DFT results

compound & symmetry & system & theory & remark & result \\
\hline
Co6PtNi2 & P-3m1 & - & PBEsol+SOC & - & near-Fermi-level density of states (DOS, window half-width ≈ 0.2 eV) 0.919 states/eV per atom; largest on-site spin moment 1.694 μB; maximum absolute m_orb over all atomic sites 0.077 μB \\
HfPdCoGa & F-43m & - & SCAN & - & net spin moment 0.5 μ_B/atom \\
Ag3LaAs2 & P-3m1 & - & DFT-r2SCAN & - & median of the optical transition energies 2.127 eV \\
Mg7S2Se2Te3 & R3m & -0.75% equibiaxial strain in (11-20) & DFT-PBEsol & - & elastic strain energy 0.705 meV/atom; mean in-plane normal stress in the tension-positive convention -0.521 GPa \\
Mg6TiO8 & Fm-3m & under uniaxial strain of +1% in the [001] direction & MS1 & doubtful & CBM effective mass 3.06 m_e \\
MnFe2B4 & Immm & - & MACE-MPA-0 (machine-learned potential) & - & cell volume per atom 7 Å^3/atom \\
CaAgAsS4 & C2 & - & DFT-HSE06 & - & D_calc 3.113 g/cm3; average distance from each atom to its closest neighbor 2.305 angstrom; unit cell dimension a 9.248 angstrom; unit-cell edge length b 25.37 angstrom; c lattice constant 6.556 angstrom; lattice angle β of the conventional cell 133.1 degrees \\
Sc5As4S & I4/mmm & - & DFT-PBEsol & - & lowest optical-branch frequency at the BZ center (negative for an imaginary mode) 66.58 1/cm \\